{"formula": "3C-silicon carbide", "sg": "F-43m", "case": "potassium-for-silicon substitution, defect conc. 1E20/cm3, q = +1, 2 unpaired e⁻, excl. free-carrier scattering", "xc": "HSE06 (partly with r2SCAN force constants) + T-matrix and Boltzmann transport", "remark": "the same calculation in r2SCAN missed its lab check on dopants that give free carriers; the defect's scattering is probably a little low; leaves out scattering by the defect's spin or reorientation; may not be converged in the phonon mesh", "phonon thermal conductivity degradation (T = 300 K) [%]": 61, "300 K thermal resistivity rise due to defects [m K/kW]": 2.9}
{"formula": "c-silicon", "case": "substitutional yttrium dopant, charge state +1, off-center Y, free-carrier scattering neglected, defect concentration 1×10²⁰ cm⁻³", "xc": "r2SCAN + T-matrix and Boltzmann transport", "remark": "this method missed its lab check on dopants that give free carriers; rough, as its electronic state depends on the k-points; sensitive to a small gap between the defect's levels", "phonon thermal conductivity degradation (T = 300 K) [%]": 67, "300 K thermal resistivity rise due to defects [m K/kW]": 13}
{"formula": "wurtzite AlN", "sg": "P63mc", "case": "Y on Al's site, neutral, 1e20 defects/cm³, averaged over directions", "xc": "HSE06 (partly with r2SCAN force constants) + T-matrix and Boltzmann transport", "remark": "the same calculation in r2SCAN missed its lab check", "phonon thermal conductivity degradation (T = 300 K) [%]": 61, "300 K thermal resistivity rise due to defects [m K/kW]": 4.6}
{"formula": "corundum (alumina)", "case": "iron-for-aluminum substitution, neutral defect with 5 unpaired electrons, concentration 1 × 10²⁰ cm⁻³, directionally averaged", "xc": "r2SCAN + T-matrix and Boltzmann transport", "remark": "this method missed its lab check; leaves out scattering by the defect's spin or reorientation", "phonon thermal conductivity degradation (T = 300 K) [%]": 12, "300 K thermal resistivity rise due to defects [m K/kW]": 3.6}
{"formula": "zinc-blende GaAs", "sg": "F-43m", "case": "B on As's site, charge -2, no free-carrier scattering, 1e20 defects/cm³", "xc": "PBEsol (partly with r2SCAN force constants) + T-matrix and Boltzmann transport", "remark": "the same calculation in r2SCAN missed its lab check on dopants that give free carriers; the defect's scattering is probably a little low", "phonon thermal conductivity degradation (T = 300 K) [%]": 23, "300 K thermal resistivity rise due to defects [m K/kW]": 8.4}
{"formula": "wurtzite beryllium oxide", "case": "chromium-for-beryllium substitution, q = -1, S = 5/2, n_def = 1×10²⁰ cm⁻³, without phonon–carrier scattering, orientational average", "xc": "PBEsol (partly with r2SCAN force constants) + T-matrix and Boltzmann transport", "remark": "the same calculation in r2SCAN missed its lab check on dopants that give free carriers; the defect's scattering is probably a little low; leaves out scattering by the defect's spin or reorientation", "phonon thermal conductivity degradation (T = 300 K) [%]": 58, "300 K thermal resistivity rise due to defects [m K/kW]": 3.7}
{"formula": "hexagonal indium nitride", "case": "oxygen-for-nitrogen substitution, charge state +1, free-carrier scattering neglected, defect concentration 1 × 10²⁰ cm⁻³, directionally averaged", "xc": "HSE06 (partly with r2SCAN force constants) + T-matrix and Boltzmann transport", "remark": "the same calculation in r2SCAN missed its lab check on dopants that give free carriers; the defect's scattering is probably a little low", "phonon thermal conductivity degradation (T = 300 K) [%]": 20, "300 K thermal resistivity rise due to defects [m K/kW]": 1.9}
{"formula": "zinc-blende boron phosphide", "sg": "F-43m", "case": "tantalum-for-boron substitution, charge state 0, 2 unpaired spins, defect concentration 1e20 cm⁻³", "xc": "HSE06 (partly with r2SCAN force constants) + T-matrix and Boltzmann transport", "remark": "the same calculation in r2SCAN missed its lab check; leaves out scattering by the defect's spin or reorientation; from a small supercell, whose images affect the defect strongly", "phonon thermal conductivity degradation (T = 300 K) [%]": 79, "300 K thermal resistivity rise due to defects [m K/kW]": 7.2}